First-principles data

RPBE predicts that grain boundary diffusion of Ag in bcc Mo along the Σ3(112)[1-10] symmetric tilt boundary (remark: the same calculation in r2SCAN missed its lab check) has an energy difference between substitutional Ag and the most stable state of Ag there of 0.00 eV and a relative energy of the substitutional Ag–vacancy pair on Mo sites, referenced to the most stable Ag state there of 2.06 eV.